{"compound": "dication [Ir(C3H4N2)(OH)(H2O)4]²⁺ in water", "system": "octahedral, singlet, ligand bound by 1 ring N, protonated at ring N; ligand, in any protonation state: pyrazole", "method": "B3LYP-D4/C-PCM with 12 explicit outer waters", "remark": "a structure keeps a stray imaginary mode", "avg. d(Ir–N_ring) [angstrom]": 2.011, "Ir–O(H) bond length (avg.) [angstrom]": 2.035, "average Ir–OH₂ bond length [angstrom]": 2.087, "number of hydrogen bonds donated to outer-sphere water molecules": 8, "number of hydrogen bonds accepted from outer-sphere water molecules": 4}